When HfTiNbN3 (I4mm) (at 3 GPa) is calculated with r²SCAN (remark: without LO-TO splitting), the highest phonon wavenumber at q = 0 (without LO–TO splitting) is 664 cm⁻¹.
When AlPS2Se2 (P1) is calculated with r²SCAN, the heat of formation is -0.59 eV/atom.
When Cd₅SnS₄Te₂ (P3m1) (lattice fixed to that of Cd₅ZnS₄Te₂) is calculated with r²SCAN (remark: without LO-TO splitting), the highest phonon wavenumber at q = 0 (without LO–TO splitting) is 310 cm⁻¹.
When Heusler MnRh2Sn (Fm-3m) is calculated with PBEsol+DMFT, the largest long-lived d-shell local moment in the paramagnetic state is 3.992 Bohr magnetons and the maximum equal-time d-shell moment is 4.084 Bohr magnetons.